DFT results

Within RPBE//r²SCAN+rVV10, the reaction Zr(C2H5)* + 3 F* → Zr vacancy + ZrF3(C2H5)(g) at a top Zr atom (originally bonded to 6 F; already out on the surface, 6.4 Å from its lattice site) on fluorinated monoclinic ZrO2(-111), with 18.0 F per nm² (in a rebuilt form of the surface, 1.33 nm² cell) (remark: not checked against measurements; includes a rearrangement of the surface; the surface has many rebuilt forms, and lower ones may exist; the surface is metastable, as it has a lower form) is found to have an etch product desorption energy of -1.15 eV.

Within HSE06-D3(BJ)//r²SCAN+rVV10, the reaction NiBr2* → Ni vacancy + NiBr2(g) at a top Ni atom (originally bonded to 5 F) on NiF$_{2}$(110) slab (surface area of 1.20 nm² per cell) (remark: not checked against measurements) is found to have an etch product desorption energy of 4.25 eV.

Within HSE06-D3(BJ)//r²SCAN+rVV10, the reaction Sc(N2H4)2* + 3 F* → Sc vacancy + ScF3(N2H4)2(g) at a top Sc atom (originally bonded to 5 F) on (100) ScF$_{3}$ at the fivefold site (surface area of 1.62 nm² per cell) (remark: not checked against measurements; a state may be metastable; includes a rearrangement of the surface; the vacancy's form may be peculiar to r2SCAN+rVV10) is found to have an etch product desorption energy of 6.07 eV.

The reaction La(OiPr)* + 2 Cl* → La vacancy + LaCl2(OiPr)(g) at a top La atom (originally bonded to 8 Cl) on LaCl$_{3}$(10$\bar{1}$0) slab (surface area of 1.96 nm² per cell) was studied in RPBE//r²SCAN+rVV10 (remark: not checked against measurements), where its etch product desorption energy equals 1.84 eV.